At the HSE06 level, a nitrogen-on-boron antisite in h-BN (at the measured lattice, charge -1, spin 1/2, about Cs symmetry, nucleus: B with 3 N at 1.38 to 1.48 Å, 2.84 Å from the atom with the most spin, mean of 2 alike) (remark: a lower, rearranged state exists; in a test radical the isotropic part was over 25% off the all-electron value) shows an A(¹¹B) principal value (smallest in magnitude) of -1.33 MHz, a boron-11 HFC principal value (second largest in magnitude) of -2.17 MHz, a principal ¹¹B hyperfine coupling constant with the largest absolute value of -5.72 MHz and a core-polarization contribution to the ¹¹B isotropic hyperfine coupling constant of -1.38 MHz.